Calculated properties

At the DFT-PBE level, an arsenic atom occupying a selenium lattice site (As_Se) (next to 3 Bi and 3 Sb) in a sheet of GeBiSbSe₄ (1 of 16 replaced) (remark: doubtful: the moment doesn't fit the electron count, so bands are partly filled on this k-mesh) shows a total magnetization of the cell of 0.588 μ_B and a maximum spin magnetic moment on a single atom of 0.061 μ_B.
At the hybrid DFT (HSE06) level, a phosphorus atom occupying an oxygen lattice site (P_O) (site 1 of 4) in LaTaO₄ (Cmc2₁) (6.25% P-doped) shows a theoretical gap between the highest occupied and lowest unoccupied levels of 1.629 eV, a total magnetization of the cell of 1 μ_B and a maximum spin magnetic moment on a single atom of 0.322 μ_B.
At the hybrid DFT (HSE06) level, an InAlSb₂(112̄0) slab (R3m) (6.7 Å thin film) shows an ionization potential (IP) of 5.12 eV.
According to DFT-PBE, a L12 Fe₃Ga(111) slab (6.2 Å thin film) has a net magnetic moment μ of 1.83 Bohr magnetons per atom.
At the vdW-DF-cx level, an arsenic atom occupying a sulfur lattice site (As_S) in TaWS₂Se₂ (P6̄m2) (25% As-doped) shows an electronic DOS in a window of about ±0.4 eV centered on the Fermi energy of 0.426 states/eV per atom.
According to PET-OMat-S (machine-learned potential), a molybdenum atom occupying a zirconium lattice site (Mo_Zr) in ZrWC (P3m1) (1 of 9 replaced) has a substitution energy E_sub of 0.85 eV.
According to DFT-PBE, Si₂CSn (Pmn2₁) has a crystallographic density Dx of 4.267 g/cm3, a mean NN distance of 2.086 Å, a lattice parameter a of 3.723 Å, a length of lattice vector b of 7.408 Å, a c of 5.275 Å and an average distance from Sn to its 3 nearest neighbors of 2.246 Å.
According to DFT-PBE, a neutral tungsten-on-germanium antisite defect (W_Ge) in WMoGeSi₃ (Amm2) (36-atom simulation cell) has an electronic DOS in a window of about ±0.4 eV centered on the Fermi energy of 0.266 states/eV per atom.
According to DFT-PBEsol, PdPtSTe (Pmm2) (remark: doubtful) has an electronic DOS in a window of about ±0.4 eV centered on the Fermi energy of 0.217 states/eV per atom.
At the MS2 level, Na₂ClBr (R3̄m) (remark: doubtful: it includes the strain energy of another functional's geometry) shows a formation enthalpy of -1.82 eV per atom.
At the DFT-PBEsol level, AuCuAl₄ (I422) shows a lattice parameter a of 6.153 Å, a c of 5.067 Å, a crystallographic density Dx of 6.379 g/cm3, a mean NN distance of 2.614 Å and a shortest interatomic distance of 2.533 Å.
At the PBE+D3(BJ) level, a LiC(010) slab (Immm) (21.7 Å thin film) shows an ionization potential (IP) of 6.21 eV.
According to DFT-PBEsol, an atomically thin sheet of HfSSe (P3m1) (layer number N = 1) (remark: doubtful: it includes the strain energy of another functional's geometry) has a formation enthalpy of -1.45 eV per atom.
At the DFT-PBEsol level, a Sn₂GeSeTe₂(112̄0) slab (P3m1) (6.4 Å thin film) shows an ionization potential (IP) of 4.53 eV.
According to DFT-PBE, Li3N (P6/mmm) (under +1% of biaxial strain in the (0001) plane) has a lattice parameter a of 3.671 Å and a c of 3.861 Å. Measurements on unstrained Li3N (α, P6/mmm) find a = 3.648, c = 3.875 Å.
According to PBE+D3, LiAuAsCl (Pmmn) has an electronic DOS in a window of about ±0.4 eV centered on the Fermi energy of 0.205 states/eV per atom.
At the DFT (r2SCAN) level, RuC₂ (Pmmn) shows a lattice parameter a of 2.539 Å, a length of lattice vector b of 4.268 Å and a c of 5.328 Å.
According to DFT-PBEsol, the (11-20) surface of InGaSb2 (P3m1) (8.9 Å film) has an electron affinity (EA) of 3.88 eV.
At the DFT (r2SCAN) level, a hexagonal ZnTe(112̄0) slab (P6₃mc) (10.9 Å thin film) shows an electron affinity (EA) of 3.22 eV. Measurements on ZnTe (F-43m) find an electron affinity of 3.5 eV (approximate value).
According to PET-MAD-S 1.6 (machine-learned potential), a FeB-type LaSi(010) slab (8.0 Å thin film) has a surface formation energy of 0.99 J m⁻².
According to hybrid DFT (HSE06), Sr₂TiSnO₆ (Fm3̄m) has a theoretical band-gap energy of 4.65 eV.
At the DFT-PBE level, a neutral vacancy on the bismuth sublattice (V_Bi) (next to 4 Se and 2 Te) in a sheet of BiSbSeTe₂ (20-atom simulation cell) (remark: doubtful) shows an electron work function of 5.26 eV.
At the AM05 level, Al₄As₃P (P4̄3m) shows an electron effective mass of 0.30 m_e.
At the DFT-PBE level, the (110) surface of YScInN3 (I4mm) (4.7 Å film) shows a surface formation energy of 0.83 J m⁻².